Simulation summary

Calculations on Pt3Al in Pm-3m (-1.5% uniaxial strain along [111]) with HSE06 yield a frequency of the lowest Γ-point optical mode (negative values denote imaginary frequencies) of 102.7 cm⁻¹.